Calculated properties

PBE0-D3(BJ) predicts that the gas-phase reaction WCl3(NMe2)3 → WCl2(NMe2)3 + Cl has a R(W-Cl_LG) in the reactant, LG = leaving group of 2.390 angstrom, an overall Wiberg-Mayer bond order between the leaving ligand and the rest of the complex of 0.66, a relaxed bond stiffness (inverse compliance) of the bond being cleaved of 152 N/m, a QTAIM charge of the leaving ligand in the reactant of -0.62 e and an electronic dissociation energy to frozen fragments of 375 kJ/mol. PBE0-D3(BJ) predicts that the gas-phase reaction WCl4 → WCl3 + Cl has a R(W-Cl_LG) in the reactant, LG = leaving group of 2.237 angstrom, an overall Wiberg-Mayer bond order between the leaving ligand and the rest of the complex of 1.03, a relaxed bond stiffness (inverse compliance) of the bond being cleaved of 295 N/m, a QTAIM charge of the leaving ligand in the reactant of -0.50 e and an electronic dissociation energy to frozen fragments of 413 kJ/mol. PBE0-D3(BJ) predicts that the gas-phase reaction WCl3 → WCl2 + Cl has a R(W-Cl_LG) in the reactant, LG = leaving group of 2.238 angstrom, an overall Wiberg-Mayer bond order between the leaving ligand and the rest of the complex of 1.00, a relaxed bond stiffness (inverse compliance) of the bond being cleaved of 288 N/m, a QTAIM charge of the leaving ligand in the reactant of -0.54 e and an electronic dissociation energy to frozen fragments of 444 kJ/mol. PBE0-D3(BJ) gives the gas-phase reaction WF5Cl → WF5 + Cl a R(W-Cl_LG) in the reactant, LG = leaving group of 2.257 angstrom, an overall Wiberg-Mayer bond order between the leaving ligand and the rest of the complex of 1.01, a relaxed bond stiffness (inverse compliance) of the bond being cleaved of 290 N/m, a QTAIM charge of the leaving ligand in the reactant of -0.45 e and an electronic dissociation energy to frozen fragments of 436 kJ/mol.